With r2SCAN meta-GGA, we obtain for La2Ag7Al3 (P2/m) a mean La Bader volume of 23.3 Å3, a mean Ag Bader volume of 21.8 Å3 and a mean Al Bader volume of 15.3 Å3.
Calculations on the 99Ru Mössbauer parameters of Cu2O8Ru3 (C2/m) with r2SCAN meta-GGA yield an average isomer shift relative to Ru metal of -0.25 mm/s.
With r2SCAN meta-GGA, we obtain for Tm6SbO12 (R-3) (remark: 4f levels left out) a non-4f contribution to the total magnetic moment of 1 μB per formula unit, a magnetic polarization J with 4f moments omitted of 0.048 T and a P(EF) in % without 4f magnetic moments of -100.
With r²SCAN+rVV10, we obtain for C10H11N3O5 (P-1) an electron effective mass of 31.00 m_e.
Calculations on Ir2SiTi (Cmcm) with r2SCAN meta-GGA yield a ΔHf of -0.9 eV per atom.
Calculations on MnInZrF7 (Cmcm) with r²SCAN+U yield an electron density-of-states effective mass of 1.9 m_e, an electron effective density of states (Nc) at 300 K of 6.5e+19 cm⁻³, a spacing of the two lowest conduction bands in the spin channel of the CBM of 0.19 eV, an effective mass of holes of 10 m_e, a m*_DOS,h of 7.5 m_e and a valence-band effective DOS at 300 K of 5.1e+20 cm⁻³.
With r²SCAN+U, we obtain for K3NaO6Pu2 (C2/c) an E_hull of 0.0 meV/atom and a crystal density of 6.10 g/cm^3.
Calculations on CaIn9Ir2 (P6/mmm) with r2SCAN meta-GGA yield a principal EFG component Vzz at the Ca site of -0.32 ×10²¹ V/m², an asymmetry parameter of the electric field gradient at Ca of 0.00, an absolute value of eQV_zz/h at the calcium nucleus of 0.319 MHz and a position of the highest-frequency peak in the calcium NQR spectrum of 0.068 MHz.
With r2SCAN meta-GGA, we obtain for AgBaF6Ga (P312) a mh* (ab plane) of 47 m_e.
Calculations on Br3CeK (C2/m) with r²SCAN+U yield an occupied Br 4p band center relative to the valence band maximum of -4.39 eV.
Calculations on PbS6Ta3 (P6_3/mcm) with r2SCAN meta-GGA yield a mean Pb Bader volume of 27.6 Å3, a mean Ta Bader volume of 13.1 Å3 and a mean S Bader volume of 24.6 Å3.
With r²SCAN+rVV10, we obtain for Cl6Cs2HgNb (C2/m) a Nb-projected spin moment magnitude from a calculation with spin-orbit coupling of 0.63 μ_B and a net spin magnetisation including spin-orbit coupling of 1.00 μB per formula unit.
With r²SCAN+rVV10, we obtain for PaPuSe4 (P4/mmm) a net spin moment of 0.8 μ_B/atom.
With r2SCAN meta-GGA, we obtain for B2CaO13S3 (P2_1/m) a 44 component of the elastic stiffness tensor in Voigt notation of 33.0 GPa, a 55 component of the elastic stiffness tensor in Voigt notation of 26.9 GPa, a 66 component of the elastic stiffness tensor in Voigt notation of 26.0 GPa, a 15 component of the elastic stiffness tensor in Voigt notation of 16.4 GPa, a 25 component of the elastic stiffness tensor in Voigt notation of 12.4 GPa and a 35 component of the elastic stiffness tensor in Voigt notation of 16.5 GPa.
With r²SCAN+rVV10, we obtain for BrCl6Ir (C2/c) an iridium 5d occupation number per atom of 6.9, an occupied Ir 5d band center relative to the valence band maximum of -3.89 eV, a bromine 4p occupation number per atom of 4.8, an occupied Br 4p band center relative to the valence band maximum of -2.16 eV, a chlorine 3p occupation number per atom of 5.2 and an occupied Cl 3p band center relative to the valence band maximum of -2.58 eV.
Calculations on the 99Ru Mössbauer parameters of CuRuY3 (Pmmn) with r2SCAN meta-GGA yield an isomeric shift of ruthenium referred to Ru metal of 0.19 mm/s, a ruthenium nuclear quadrupole coupling e²Qq of 0.48 mm/s, a principal EFG component Vzz at the Ru site of 6.18 ×10²¹ V/m² and an asymmetry parameter of the electric field gradient at Ru of 0.15.
Calculations on As2InK2Li (Cmce) with r²SCAN+rVV10 yield a potassium 3p occupation number per atom of 6.0, an occupied K 3p band center relative to the valence band maximum of -14.55 eV, an indium 5s occupation number per atom of 1.1, an occupied In 5s band center relative to the valence band maximum of -5.75 eV, an indium 5p occupation number per atom of 1.9 and an arsenic 4s occupation number per atom of 1.6.
Calculations on BeCd3S4 (I-42m) with r2SCAN meta-GGA yield a principal EFG component Vzz at the Be site of 0.00 ×10²¹ V/m², a principal EFG component Vzz at the S site of 0.86 ×10²¹ V/m², an asymmetry parameter of the electric field gradient at S of 0.95, an absolute value of eQV_zz/h at the sulfur nucleus of 1.45 MHz and a position of the highest-frequency peak in the sulfur NQR spectrum of 0.824 MHz.
With r2SCAN meta-GGA, we obtain for Y4SiCBi (Cmcm) an average QTAIM charge of Y of 1.63 e, an average QTAIM charge of Si of -2.29 e, an average QTAIM charge of C of -2.31 e and an average QTAIM charge of Bi of -1.93 e.
With r2SCAN meta-GGA, we obtain for AgAuRhSc (Pmmm) a real part of the dielectric constant at a wavelength of 633 nm of 4.3 and an imaginary dielectric function ε2(633 nm) of 38.
With r2SCAN meta-GGA, we obtain for Ag2Au5Al3 (C2/c) a mean Ag Bader volume of 16.9 Å3, a mean Au Bader volume of 22.5 Å3 and a mean Al Bader volume of 7.3 Å3.
Calculations on F4NpO2Rb2 (C2/m) with r²SCAN+U yield a distance between the nearest neptunium and oxygen atoms of 1.79 Å, a distance between the nearest neptunium and fluorine atoms of 2.19 Å and a distance between the nearest rubidium and fluorine atoms of 2.88 Å.
Calculations on LiThBr5 (C2/c) with r²SCAN+rVV10 shifted to the HSE06 gap yield a principal refractive index at 589 nm (52° from a) of 1.83, a real part of the refractive index for E ∥ b at 589 nm of 1.87 and a 589 nm refractive index for polarization 24° off the c-axis of 1.87.
Calculations on LaAlV2O8 (P-3m1) with r2SCAN meta-GGA yield a vanadium 3d occupation number per atom of 2.9, an occupied V 3d band center relative to the valence band maximum of -3.38 eV, an oxygen 2p occupation number per atom of 4.8 and an occupied O 2p band center relative to the valence band maximum of -2.41 eV.